Calculated properties

Nb4CuSn (I422, tetragonal) / PBEsol / elastic stiffness constant C33: 294.4 GPa / elastic stiffness constant C44: 101.3 GPa / VRH Poisson's ratio: 0.302 / vL (polycrystal): 5.699 km/s / transverse acoustic velocity vT in polycrystalline form: 3.033 km/s / Debye temperature from elastic wave velocities: 388.8 K
Ba2PBr (R-3m, rhombohedral) / PBEsol / elastic stiffness constant C33: 43.10 GPa / elastic stiffness constant C44: 21.12 GPa / VRH Poisson's ratio: 0.273 / vL (polycrystal): 3.529 km/s / transverse acoustic velocity vT in polycrystalline form: 1.972 km/s / Debye temperature from elastic wave velocities: 197.9 K
CaMgGe (P4/nmm, tetragonal) / HSE06 / elastic stiffness constant C33: 89.72 GPa / elastic stiffness constant C44: 39.34 GPa / VRH Poisson's ratio: 0.186 / vL (polycrystal): 5.603 km/s / transverse acoustic velocity vT in polycrystalline form: 3.479 km/s / Debye temperature from elastic wave velocities: 396.9 K
ZrPd6Sb (P4/mmm, tetragonal) / PBEsol / elastic stiffness constant C33: 260.6 GPa / elastic stiffness constant C44: 87.99 GPa / VRH Poisson's ratio: 0.338 / vL (polycrystal): 4.936 km/s / transverse acoustic velocity vT in polycrystalline form: 2.443 km/s / Debye temperature from elastic wave velocities: 325.6 K
NbZr3Ti2N6 (P-3m1, trigonal) / PBEsol / elastic stiffness constant C33: 462.6 GPa / elastic stiffness constant C44: 206.9 GPa / VRH Poisson's ratio: 0.251 / vL (polycrystal): 8.506 km/s / transverse acoustic velocity vT in polycrystalline form: 4.904 km/s / Debye temperature from elastic wave velocities: 734.7 K
Nb4Mo (I4/m) / PBEsol / elastic stiffness constant C33: 300.7 GPa / elastic stiffness constant C44: 24.95 GPa / VRH Poisson's ratio: 0.404 / vL (polycrystal): 5.256 km/s / transverse acoustic velocity vT in polycrystalline form: 2.106 km/s / Debye temperature from elastic wave velocities: 276.2 K
ordered Zr0.5Ti0.5Al3 (P-6m2, hexagonal) / PBEsol / elastic stiffness constant C33: 152.2 GPa / elastic stiffness constant C44: 67.46 GPa / VRH Poisson's ratio: 0.261 / vL (polycrystal): 7.013 km/s / transverse acoustic velocity vT in polycrystalline form: 3.987 km/s / Debye temperature from elastic wave velocities: 520.3 K
VB3 (R-3m) / HSE06 / elastic stiffness constant C33: 258.4 GPa / elastic stiffness constant C44: 231.4 GPa / VRH Poisson's ratio: 0.206 / vL (polycrystal): 10.93 km/s / transverse acoustic velocity vT in polycrystalline form: 6.652 km/s / Debye temperature from elastic wave velocities: 1085 K
Re2SSeTe2 (P3m1) / rVV10 / elastic stiffness constant C33: 54.36 GPa / elastic stiffness constant C44: 15.09 GPa / maximum local spin moment: 0.162 μ_B / VRH Poisson's ratio: 0.373
VW2Mo5 (I4/mmm, tetragonal) / PBEsol / elastic stiffness constant C33: 490.3 GPa / elastic stiffness constant C44: 103.9 GPa / VRH Poisson's ratio: 0.306 / vL (polycrystal): 6.030 km/s / transverse acoustic velocity vT in polycrystalline form: 3.189 km/s / Debye temperature from elastic wave velocities: 429.2 K
Ti3S2Se4 (P3m1, trigonal) / rVV10 / elastic stiffness constant C33: 44.08 GPa / elastic stiffness constant C44: 12.27 GPa / VRH Poisson's ratio: 0.245
LaCoBN (P4/nmm, tetragonal) / HSE06 / elastic stiffness constant C33: 318.2 GPa / elastic stiffness constant C44: 68.56 GPa / VRH Poisson's ratio: 0.293 / vL (polycrystal): 6.232 km/s / transverse acoustic velocity vT in polycrystalline form: 3.370 km/s / Debye temperature from elastic wave velocities: 481.2 K
LuCoIrGe2 (I-4m2, tetragonal) / PBEsol / elastic stiffness constant C33: 273.7 GPa / elastic stiffness constant C44: 74.37 GPa / VRH Poisson's ratio: 0.302 / vL (polycrystal): 4.649 km/s / transverse acoustic velocity vT in polycrystalline form: 2.478 km/s / Debye temperature from elastic wave velocities: 327.2 K
HfZr2Se3Te3 (P3m1) / HSE06+D3(BJ) / elastic stiffness constant C33: 64.27 GPa / elastic stiffness constant C44: 22.61 GPa / VRH Poisson's ratio: 0.193
Nb2Mo3N5 (P-6m2) / PBEsol / elastic stiffness constant C33: 766.9 GPa / elastic stiffness constant C44: 161.8 GPa / VRH Poisson's ratio: 0.265 / vL (polycrystal): 8.425 km/s / transverse acoustic velocity vT in polycrystalline form: 4.761 km/s / Debye temperature from elastic wave velocities: 726.9 K
Sc2AlN (P6_3/mmc, hexagonal) / HSE12s / elastic stiffness constant C33: 253.3 GPa / elastic stiffness constant C44: 87.13 GPa / VRH Poisson's ratio: 0.196 / vL (polycrystal): 8.411 km/s / transverse acoustic velocity vT in polycrystalline form: 5.172 km/s / Debye temperature from elastic wave velocities: 674.0 K
Sc3Ir2In (P4/mmm) / PBEsol / elastic stiffness constant C33: 99.21 GPa / elastic stiffness constant C44: 71.89 GPa / intraband plasma frequency ωp (isotropic average): 3.860 eV / ab-plane unscreened plasma frequency: 3.304 eV / c-axis unscreened plasma energy: 4.781 eV / orientation-averaged ρλ product: 17.94 10⁻¹⁶ Ω m²
SrZnPt2Sn (I-4m2) / PBEsol / elastic stiffness constant C33: 154.8 GPa / elastic stiffness constant C44: 29.60 GPa / intraband plasma frequency ωp (isotropic average): 5.634 eV / ab-plane unscreened plasma frequency: 5.936 eV / c-axis unscreened plasma energy: 4.975 eV / orientation-averaged ρλ product: 12.04 10⁻¹⁶ Ω m²
ordered Mg0.5Cd0.25Hg0.25Se (I-42m, tetragonal) / PBEsol / elastic stiffness constant C33: 57.45 GPa / elastic stiffness constant C44: 21.25 GPa / VRH Poisson's ratio: 0.364 / vL (polycrystal): 3.650 km/s / transverse acoustic velocity vT in polycrystalline form: 1.686 km/s / Debye temperature from elastic wave velocities: 187.9 K
Ti3Mo2 (R-3m, rhombohedral) / HISS / elastic stiffness constant C33: 337.9 GPa / elastic stiffness constant C44: 74.35 GPa / VRH Poisson's ratio: 0.323 / vL (polycrystal): 6.297 km/s / transverse acoustic velocity vT in polycrystalline form: 3.217 km/s / Debye temperature from elastic wave velocities: 424.8 K; vs lab value: Ti0.6Mo0.4 (alloy, bcc (β), Im-3m): Debye temperature 365 K (calorimetric, low-temperature specific heat)
Sc3TiZn4 (P4/mmm, tetragonal) / PBEsol / elastic stiffness constant C33: 122.6 GPa / elastic stiffness constant C44: 80.17 GPa / VRH Poisson's ratio: 0.279 / vL (polycrystal): 5.380 km/s / transverse acoustic velocity vT in polycrystalline form: 2.977 km/s / Debye temperature from elastic wave velocities: 382.8 K
ordered Zn0.5Hg0.5S (P3m1, trigonal) / PBEsol+U+D4 / elastic stiffness constant C33: 132.7 GPa / elastic stiffness constant C44: 18.40 GPa / VRH Poisson's ratio: 0.361 / vL (polycrystal): 3.950 km/s / transverse acoustic velocity vT in polycrystalline form: 1.842 km/s / Debye temperature from elastic wave velocities: 221.0 K
ordered In0.5Al1.5NAs (P3m1, trigonal) / HSE12s / elastic stiffness constant C33: 222.1 GPa / elastic stiffness constant C44: 44.14 GPa / VRH Poisson's ratio: 0.312 / calculated Vickers hardness (empirical relation): 6.981 GPa / vL (polycrystal): 6.155 km/s / transverse acoustic velocity vT in polycrystalline form: 3.215 km/s
Hf3S3SeTe2 (P31m, trigonal) / HSE06+D3(BJ) / elastic stiffness constant C33: 53.81 GPa / elastic stiffness constant C44: 16.94 GPa / VRH Poisson's ratio: 0.207